palladium selenite (PdSeO3) (P2_1/m, #11) / r2SCAN+rVV10 / magnetic moment: 0.00 μB per atom
Fe4MnSe4 (P-43m, #215) / DFT-r2SCAN / density: 5.31 g/cc / energy above the lowest-energy combination of other phases: 174 meV/atom / energy of cohesion: 3.86 eV/atom
Mo5K3O15 (P4/mbm, #127) / r2SCAN+U / calculated band gap: 0.00 eV
potassium perchlorate (KClO4) (Pnma, #62) / DFT-HSE06 / calculated minimum direct energy gap: 7.94 eV / density: 2.42 g/cc / energy above the lowest-energy combination of other phases: 69 meV/atom; vs observed: band gap 6.0 eV (approximate value), density 2.52 g/cm³ (orthorhombic)
potassium trichlorostannate (KSnCl3) (P2_1/m, #11) / r2SCAN+rVV10 / density: 2.96 g/cc / energy of cohesion: 3.32 eV/atom
Ga2PtMn5O12 (Immm, #71) / DFT-r2SCAN / mean atomic volume: 9.9 Å³ per atom
Cr5NaS8 (P2/m, #10) / DFT-r2SCAN / energy gain of the FM state over the most stable alternative spin configuration: -13 meV per magnetic atom
NaMnTe2 (Pc) / DFT-r2SCAN / highest magnetic moment on any atom: 4.22 μ_B / magnetisation μ0M: 0.00 T / abs(P(EF)): 0.0 % / energy gain of the FM state over the most stable alternative spin configuration: -9 meV per magnetic atom
U3RaCs4O12 (Fmm2, #42) / r2SCAN+rVV10 / shear modulus G: 23 GPa / modulus of elasticity: 60 GPa
ZnTi2B2 (Cmmm, #65) / DFT-r2SCAN / density: 5.46 g/cc / energy of cohesion: 5.42 eV/atom / D(EF): 0.28 per eV per atom
Pt2TeCl4 (Pm, #6), start: r²SCAN / G0W0@r2SCAN / smallest direct energy gap from single-shot GW with r²SCAN orbitals and eigenvalues: 3.30 eV / lowest direct bandgap relative to the fundamental bandgap (one-shot GW from r2SCAN): 0.50 eV
MgCuLiF6 (P-31c, #163) / DFT-r2SCAN / magnetic moment: 0.00 μB per atom
NiCrSi (Cmcm, #63) / DFT-r2SCAN / mean atomic volume: 11.9 Å³ per atom
YAgRb2Cl6 (Fm-3m, #225) / DFT-HSE06 / calculated minimum direct energy gap: 5.61 eV
RuNaO3 (Pnna, #52), double counting: following, kelvin: 600 / PBEsol+DMFT at 600 K / magnetic-ion character at the poorer band edge in DMFT, set to 0 if gapless or if a wide band determines the gap: 0.0 %
Sn5Ca3 (P2_1/m, #11) / DFT-r2SCAN / density: 4.88 g/cc / energy above the lowest-energy combination of other phases: 65 meV/atom / energy of cohesion: 3.35 eV/atom / D(EF): 0.22 per eV per atom